GGA-PBE predicts that ordered GaP0.25As0.75(11-20) (#160) (6.0 Å film) has a surface formation energy of 0.63 J m-2. r²SCAN predicts that Cu2 Mg2 Sb1 Sn1(100) (#31) (8.7 Å film) has a surface formation energy of 0.95 J m-2. WC predicts that Al2 Ni1 Ta1(100) (#119) (5.6 Å film) (remark: doubtful: it includes the strain energy of another functional's geometry) has a surface formation energy of 2.10 J m-2. r²SCAN gives ordered AlP0.5As0.5(11-20) (#160) (3.9 Å film) (remark: doubtful: it includes the strain energy of another functional's geometry) a surface formation energy of 0.75 J m-2.